## hexagonal WMo$_3$Te$_2$S$_6$ (P$\bar{6}$m2, hexagonal)
r2SCAN+rVV10 results
N(E$_F$) including spin-orbit coupling: 0.07 per eV per atom

## trigonal Li$_2$Tl$_3$MoF$_9$ (P$\bar{3}$m1, trigonal)
HSE results
calculated minimum direct energy gap: 2.27 eV